DFT results

Ag2PSe5 (P1) by r²SCAN+rVV10 => absorption cross section per particle volume (C_abs/V) for a small sphere immersed in water, 400 to 700 nm 9.1 μm²/μm³, absorption cross section per particle volume (C_abs/V) for a small sphere immersed in water, 700 to 1350 nm 6.9 μm²/μm³
YNbRu₂ (P4/mmm, tetragonal) by r2SCAN => absorption cross section per particle volume (C_abs/V) for a small sphere immersed in water, 400 to 700 nm 9.6 μm²/μm³, absorption cross section per particle volume (C_abs/V) for a small sphere immersed in water, 700 to 1350 nm 4.2 μm²/μm³
Sr₂Rh₄InGe₃ (P4̄m2, tetragonal) by r2SCAN => absorption cross section per particle volume (C_abs/V) for a small sphere immersed in water, 400 to 700 nm 24 μm²/μm³, absorption cross section per particle volume (C_abs/V) for a small sphere immersed in water, 700 to 1350 nm 5.3 μm²/μm³
YIr₂Al₃ (P6/mmm, hexagonal) by r2SCAN => absorption cross section per particle volume (C_abs/V) for a small sphere immersed in water, 400 to 700 nm 20 μm²/μm³, absorption cross section per particle volume (C_abs/V) for a small sphere immersed in water, 700 to 1350 nm 5.9 μm²/μm³
La₂ScMg₆ (P6/mmm, hexagonal) by r2SCAN => absorption cross section per particle volume (C_abs/V) for a small sphere immersed in water, 400 to 700 nm 20 μm²/μm³, absorption cross section per particle volume (C_abs/V) for a small sphere immersed in water, 700 to 1350 nm 4.3 μm²/μm³
Sc₃ZrSn₂ (Cmmm, orthorhombic) by r2SCAN => absorption cross section per particle volume (C_abs/V) for a small sphere immersed in water, 400 to 700 nm 16 μm²/μm³, absorption cross section per particle volume (C_abs/V) for a small sphere immersed in water, 700 to 1350 nm 5.5 μm²/μm³
Zr₂ZnIn (P4/mmm, tetragonal) by r2SCAN => absorption cross section per particle volume (C_abs/V) for a small sphere immersed in water, 400 to 700 nm 15 μm²/μm³, absorption cross section per particle volume (C_abs/V) for a small sphere immersed in water, 700 to 1350 nm 6.4 μm²/μm³
Ca₂Pd₄AlSn₃ (P4̄m2, tetragonal) by r2SCAN => absorption cross section per particle volume (C_abs/V) for a small sphere immersed in water, 400 to 700 nm 35 μm²/μm³, absorption cross section per particle volume (C_abs/V) for a small sphere immersed in water, 700 to 1350 nm 5.0 μm²/μm³